HSE06-D3(BJ)//r²SCAN+rVV10 predicts that the etch step (*Si)Si(OH)3 + H2O(g) → *SiH + Si(OH)4(g) (H2O breaking the last Si-Si back bond; once the site has reacted with 2 H2O) on H-Si(111) surface with each top Si atom singly terminated (A_cell = 1.15 nm²) (remark: r2SCAN+rVV10 missed its lab check on barriers; may include the relief of strain in an etched pit) has an E_a,rev (from adsorbed products) of 2.63 eV.
ωB97M-V//r²SCAN+rVV10 gives the reaction O-H* + SiMe2(NMe2)2 → O-SiMe2(NMe2)* + HNMe2 (first ligand exchange) on non-crystalline SiO2 with 4.1 surface OH per nm² (in-plane supercell area 1.45 nm²) (remark: r2SCAN+rVV10 missed its lab check on barriers; a higher saddle may lie on the way; one patch of a glass that a learned potential made; other bonds change too; the saddle covers only a later part of the step) an E_a,rev (from adsorbed products) of 1.10 eV and an overall energy barrier including desorption (largest rise from any state to a later one) of 0.97 eV.